Calculated properties

rev-vdW-DF2//r2SCAN+rVV10 predicts that the reaction O-Hf(OMe)3* → O-HfH(OMe)2* + H2C=O (β-hydride elimination; following O-H* + Hf(OMe)4 → O-Hf(OMe)3* + MeOH; the grafted Hf is bonded to one O and one OH of the surface) on α-cristobalite SiO2(101) with 4.9 single silanols per nm² (1.63 nm² cell) (remark: not checked against measurements) has a reaction energy including product desorption of 2.91 eV, a surface reaction energy excluding product desorption of 2.27 eV and an energy of desorption of the gaseous product of 0.64 eV.